- Al2PSb(110) slab (space group I-42d), film thickness 8.2 Å: PBEsol valence band maximum below the vacuum level 5.3 eV
- Sr2ZnO2I2 (space group I4/mmm), sheet, 3 layers: PBEsol valence band maximum below the vacuum level 5.2 eV
- PbTe2(001) slab (space group Pnnm), film thickness 9.5 Å: HSE06 valence band maximum below the vacuum level 4.8 eV
- Hg4BeTe5, thin film exposing the (010) face, thickness ≈ 9 Å, indices referred to the ordered cell, S substituted for the outermost Te: PBEsol valence band maximum below the vacuum level 5.4 eV
- Sn2Pb3S3Se2(110) slab (space group I4mm), film thickness 11.8 Å: r2SCAN+rVV10 valence band maximum below the vacuum level 4.5 eV
- CsNaPtAs2 (space group Cmcm), (100) surface, 6.8 Å film: HISS valence band maximum below the vacuum level 2.3 eV
- Al5P2AsSb2(11-20) slab (space group R3m), film thickness 8.2 Å: LDA valence band maximum below the vacuum level 5.3 eV
- Sn2FeLiO6(001) slab (space group C2/c), film thickness 5.5 Å: PBEsol (remark: not the ground state) valence band maximum below the vacuum level 6.1 eV
- Gd2O2Te(101) slab (space group I4/mmm), film thickness 11.2 Å: r2SCAN valence band maximum below the vacuum level 2.8 eV
- Fr5HF4(110) slab (space group I4/m), film thickness 13.7 Å: r2SCAN+D4+SOC valence band maximum below the vacuum level 3.2 eV
- Ga2BP3(11-20) slab (space group P3m1), film thickness 7.3 Å: TM valence band maximum below the vacuum level 5.4 eV
- Al2GaB2As5(11-20) slab (space group R3m), film thickness 7.5 Å: rev-vdW-DF2 valence band maximum below the vacuum level 5.1 eV
- Ca4BaTe5(110) slab (space group C2/m), film thickness 8.6 Å: PBEsol+D3 valence band maximum below the vacuum level 4.4 eV
- Rb3HCl2, thin film exposing the (11-20) face, film thickness ~9 Å, {110}-oriented with respect to the parent cubic axes: HSEsol valence band maximum below the vacuum level 4.4 eV
- Zn2NBr (space group Pna21), (100) surface, 15.5 Å film: HISS+SOC valence band maximum below the vacuum level 6.8 eV
- Sr5SSe4(100) slab (space group I4/mmm), film thickness 4.4 Å: PBEsol valence band maximum below the vacuum level 4.6 eV